Calculated properties

magnesium-doped germanium (Fd-3m) with a substitutional dopant concentration of 6.8×10²⁰ cm⁻³ (1.56 at.%), periodic charge-neutral doping, pristine r2SCAN lattice constants, SOC not included, using the L-valley conduction band edge by DFT (r2SCAN) (remark: the same calculation in HSE06 missed its lab check) -> Burstein–Moss shift ΔEBM (undoped host, rigid bands, same hole concentration) 0.923 eV, Drude effective mass for an equal density of holes in the rigid bands of the undoped host 0.316 m0, rigid-band unscreened plasma energy of the pristine host at equal hole density 2.44 eV
GaSb (F-43m) with Be on 3.12% of the Ga sites (5.5×10²⁰ cm⁻³), periodic array of neutral dopants, at the undoped r2SCAN+rVV10 lattice, no spin-orbit coupling by LAK on r2SCAN geometries (remark: the same calculation in HSE06 missed its lab check) -> Burstein–Moss shift ΔEBM (undoped host, rigid bands, same hole concentration) 0.471 eV, Drude effective mass for an equal density of holes in the rigid bands of the undoped host 0.325 m0, rigid-band unscreened plasma energy of the pristine host at equal hole density 1.53 eV